DFT results

Compound	Symmetry	Functional	ΔH_f [eV per atom]
Ba2Li2Se3	R-3m, #166	r2SCAN+rVV10	-1.94
PrTlTe4	P4/nbm, #125	r2SCAN meta-GGA	-0.87
Al2Sr2O5	Ima2, #46	HSE06 hybrid DFT	-3.03
Al2Ca4Si2O11	C2, #5	r2SCAN+rVV10	-3.36
V2SiO5	P-1, #2	HSE06 hybrid DFT	-2.83
La3Ni3Zn	Cmcm	r2SCAN+rVV10	-0.30
CoTa5	Cmmm, #65	r2SCAN meta-GGA	-0.03
AlU2	P6/mmm, #191	r2SCAN meta-GGA	-0.12
Ga7LuLa24O48	Cm, #8	r2SCANh	-3.41
Cd7Mg8BaO16	P-1, #2	r2SCANh	-2.09
UNi6Ge4	P-6m2	r2SCAN meta-GGA	-0.36
Al2RhFe4	R-3m, #166	r2SCAN meta-GGA	-0.36